r²SCAN gives ScHfRhGa in P4mm a states at Fermi level with spin-orbit coupling of 0.49 per eV per atom.

r²SCAN predicts that Al₂AgCu in No. 63 has a plasma frequency of 5.40 eV, a rms Fermi velocity of 7.51 ×10⁵ m/s, a resistivity times mean free path of 14.8 ×10⁻¹⁶ Ω m², a lowest plasma frequency of 4.97 eV, a highest plasma frequency of 5.89 eV and a resistivity times mean free path along best axis of 12.5 ×10⁻¹⁶ Ω m².

r²SCAN predicts that La2Rh3ZnSi4 in P-4m2 has a width of hyperbolic range of 0.00 eV and a mean interband ε2 from 800 to 2500 nm of 36.

r2SCAN with spin–orbit coupling gives UCeRb₂O₆ in No. 225 a valence spin splitting of 0.00 meV, a valence spin splitting coefficient α of 0.00 eV Å, a conduction spin splitting of 0.00 meV and a conduction spin splitting coefficient α of 0.00 eV Å.

r²SCAN predicts that AlGaAu₂La in No. 129 has a volume of 21 Å³ per atom.

r²SCAN predicts that Pt₃PdTl₂S₆ in No. 164 has a formation energy of -0.5 eV per atom.

r²SCAN predicts that Sn₄Zn₃CuSr₂ in No. 115 has a wavelength (dip in reflectance) of 670 nm and a reflectance (dip in reflectance) of 48 %.

r²SCAN gives K₂U₃O₁₄Se₂ in No. 2 a mean Bader charge (K) of 0.89 e, a mean Bader charge (U) of 3.06 e, a mean Bader charge (Se) of 2.11 e and a mean Bader charge (O) of -1.08 e.

r2SCAN+rVV10 predicts that C₁₂H₃₀N₂O₁₄ in No. 2 has an energy above hull of 354 meV/atom, a cohesive energy of 4.10 eV/atom and a density of 1.51 g/cm³.

r2SCAN shifted to the HSE06 gap gives PaCd₂Na₃S₆ in No. 12 a refractive index at 589 nm (perpendicular to the ab plane) of 2.32, a refractive index at 589 nm (along b) of 2.47 and a refractive index at 589 nm (along a) of 2.48.

r²SCAN predicts that SrLaNi2 in Amm2 has a plasma frequency of 2.94 eV, a rms Fermi velocity of 3.08 ×10⁵ m/s, a resistivity times mean free path of 18.9 ×10⁻¹⁶ Ω m², a lowest plasma frequency of 2.24 eV, a highest plasma frequency of 3.26 eV and a resistivity times mean free path along best axis of 15.4 ×10⁻¹⁶ Ω m².

r²SCAN predicts that Mn₃CrN in No. 31 has an elastic constant (C11) of 205 GPa, an elastic constant (C12) of 32.1 GPa, an elastic constant (C13) of 21.2 GPa, an elastic constant (C22) of 191 GPa, an elastic constant (C23) of 54.9 GPa and an elastic constant (C33) of 203 GPa.

r²SCAN predicts that PdCo₃Zr₈ in No. 21 has a field gradient Vzz (Pd) of -7.63 ×10²¹ V/m², a field gradient's asymmetry (Pd) of 0.59, a quadrupole coupling size (Pd) of 122 MHz and a highest NQR line (Pd) of 34.5 MHz.

r²SCAN predicts that Ti6RhZn5 in Immm has a nearest neighbours (Ti–Rh) of 2.69 Å and a nearest neighbours (Ti–Zn) of 2.70 Å.

r2SCAN+rVV10 gives Nb₄RbBr₁₁ in No. 51 a mean Bader basin volume (Rb) of 29.7 Å³, a mean Bader basin volume (Nb) of 14.4 Å³ and a mean Bader basin volume (Br) of 30.8 Å³.

r²SCAN predicts that GaNiCoZr in No. 216 has a volume of 14 Å³ per atom.